DFT results

Task: estimate the r2SCAN+rVV10//rev-vdW-DF2 result for surface decomposition of NH₂* to NH* + H* on the Si termination of tetragonal-phase WSi₂(112) (remark: not checked against measurements).
Answer: reaction energy with each species adsorbed separately -0.07 eV

Q: What does a collision-limit estimate on ωB97M(2)//PBE0-D3(BJ) give for the gas-phase reaction Ni(iPr-fmd)2 → Ni(iPr-fmd) + iPr-fmd (iPr-fmd: N,N'-diisopropylformamidinato) (remark: not checked against measurements; a ground state's spin is unsure)?
A: The upper bound on log10(k∞/s⁻¹) at 200 °C is -19.4, the upper bound on log10(k∞/s⁻¹) at 300 °C is -12.2 and the upper bound on log10(k∞/s⁻¹) at 400 °C is -7.1.

Q: What does LAK on r2SCAN geometries give for an In atom (with a share of the trapped electrons; neighbours O at 2.16, 2.24, 2.26 and 2.28 Å; nearest metal In at 2.76 Å; 5.26 Å from the defect) at interstitial H (charge -1; as a hydroxyl; nearest metals Zn at 2.5 Å, In at 2.6 Å, In at 2.6 Å, In at 3.0 Å and In at 3.3 Å) in a-InGaZnO (In:Ga:Zn = 10:1:1) (remark: such values missed their lab check, which had only other elements; a learned potential made the glass; it may ionize in a larger cell; metals trap two of the electrons, and in HSE06 such forms are almost never as stable as charge +1; the sign means little, as η is near 1)?
A: The ¹¹⁵In C_Q is -317 MHz and the quadrupole asymmetry parameter η is 0.85.

Q: What does transition-state theory on r2SCAN+rVV10 give for the reaction Hf(NMe2)4 → Hf(NMe2)3* + NMe2* (Hf(NMe2)4 = tetrakis(dimethylamido)hafnium) at a full inhibitor layer of methanethiol (bound by MeSH → CH3S* + ½ H2; 6.1 per nm²) on bare Cu(111) (1.48 nm² cell, gas at 10 Pa) (remark: not checked against measurements; a surface atom is drawn up, over an unknown barrier; an unconfirmed saddle; with estimated vibrations)?
A: The log₁₀ of the Arrhenius prefactor for the surface reaction starting from the adsorbed state, in s⁻¹, at 250 °C is 9.9 and the log10 of the first-order rate constant for reaction of the adsorbed species, in s⁻¹, at 250 °C is -12.4.

Q: What does a collision-limit estimate on r2SCAN-D4//PBE0-D3(BJ) give for the gas-phase reaction [SrH2]2 → 2 SrH2 (remark: not checked against measurements)?
A: The upper bound on log10(k∞/s⁻¹) at 200 °C is -9.3, the upper bound on log10(k∞/s⁻¹) at 300 °C is -4.6 and the upper bound on log10(k∞/s⁻¹) at 400 °C is -1.4.

Task: estimate the PBE0-D3(BJ)//ωB97X-D3(BJ) result for electron-impact dissociative attachment of CoF₃ gas forming CoF₂ and F⁻ (remark: not checked against measurements).
Answer: Eth (thermochemical, 0 K) -0.22 eV

Q: What does r2SCAN+rVV10//rev-vdW-DF2 give for CH₂C* dissociation to CHC* + H* on the Al₃Sc(111) surface exposing both Al and Sc (remark: the same calculation in rev-vdW-DF2 missed its lab check)?
A: The activation barrier relative to the adsorbed reactant is 1.01 eV.

Q: What does r2SCAN+rVV10 give for antipolar orthorhombic Pbca Hf₀.₅Zr₀.₅O₂ with a gallium cation fraction of 6.25% and a compensating oxygen-vacancy concentration of 1.56% of O sites (polar-phase (111) in-plane lattice, ε∥ = -3%, this phase in its lowest-energy epitaxial orientation, single quasirandom Hf₁₅Zr₁₅Ga₂O₆₃ supercell)?
A: The unit-cell volume per cation site is 32.06 Å3 and the average in-plane normal stress, (σ1 + σ2)/2, tension positive is -12.1 GPa.

Task: estimate the ωB97M-V//ωB97X-D3(BJ) result for the reactant complex of the gas-phase protolysis Al(CH3CH(CH3)O)(CH3)2 + HCOOH → Al(HCOO)(CH3)2 + CH3CH(CH3)OH (spin-zero state) (remark: not checked against measurements).
Answer: ΔH(298 K) relative to separated reactants -42.8 kJ/mol

Task: estimate the RPBE//r2SCAN+rVV10 result for the reaction O-Hf(NEtMe)3* + N2H4 → O-Hf(NEtMe)2(NHNH2)* + HNEtMe (co-reactant's ligand exchange; following O-H* + Hf(NEtMe)4 → O-Hf(NEtMe)3* + HNEtMe; the grafted Hf is bonded to one O and one OH of the surface) on α-cristobalite SiO2(101) with 4.9 single silanols per nm² (1.63 nm² cell) (remark: not checked against measurements).
Answer: pre-reaction adsorption energy, negative when bound -0.25 eV and reaction energy ΔE, separated reactants → separated products, at the most favorable site found -0.45 eV

Task: estimate the BEEF-vdW on rescaled rev-vdW-DF2 geometries result for the Ir(111) slab with a single O-for-Ir substitution at 4.4 Å depth (structural relaxation displaces oxygen from the site) (remark: the same calculation in rev-vdW-DF2 missed its lab check on pure metals).
Answer: O_Ir defect formation energy with chemical potentials from gas-phase H₂O minus H₂ for O and the elemental solid for Ir 4.24 eV

Q: What does scalar-relativistic Hartree-Fock give for a pair of neutral Mn and Zr atoms in vacuum (lowest electronic state found, relative to the separated-atom limit) (remark: not checked against measurements)?
A: The V(r = 1.2 Å) is 42.53 eV, the V(r = 1.3 Å) is 28.60 eV, the V(r = 1.4 Å) is 19.89 eV, the V(r = 1.5 Å) is 14.04 eV, the V(r = 1.6 Å) is 10.23 eV and the V(r = 1.8 Å) is 5.761 eV.

Q: What does ωB97M-V//ωB97X-D3(BJ) give for gaseous SiHFClBr (name: bromochlorofluorosilane)?
A: The Si 3p weight in the excess-electron MO of the relaxed anion is 32 %, the Si 3s weight in the excess-electron MO of the relaxed anion is 23 %, the Br 4p weight in the excess-electron MO of the relaxed anion is 20 %, the Cl 3p weight in the excess-electron MO of the relaxed anion is 14 %, the proportion of the added electron's orbital lying outside the occupied shells of the free atoms at the optimized anion geometry is 4 % and the root-mean-square orbital radius r_rms of the excess electron (relaxed anion) is 2.1 Å.

Q: What does HSE06 on r2SCAN+rVV10 geometries give for α-PbO2-type TiO2 with 1 B for Ti and 1 F for O in 8 formula units (lowest arrangement found, stress-free, space group P1) (remark: not checked against measurements; the α-PbO2-type cell's phonons weren't tested)?
A: The calculated band gap is 4.18 eV.

Q: What does LAK + defect scattering theory give for interstitial O in CuAl2 (space group I4/mcm) (remark: not checked against measurements)?
A: The orientationally averaged specific residual resistivity (dilute limit) is 8.47 μΩ cm per at.%.

Q: What does ωB97X-D3(BJ) give for the transition state of the gas-phase reaction Al(CH3CH(CH3)O)(CH3)2 + SiF(OH)(OSiH3)2 → Al(OSiF(OSiH3)2)(CH3CH(CH3)O)(CH3) + CH4 (singlet path; second reactant: a molecular model of a silanol beside a fluoride; surface modeled: silica)?
A: The absolute frequency of the imaginary mode is 1187 cm-1, the bond length d_Al–H of the additional bond between the two reacting species is 1.81 Å, the Al-H Mayer bond order (extra bond between the reactants) is 0.15 and the net Hirshfeld charge on the first reactant moiety is 0.06 e.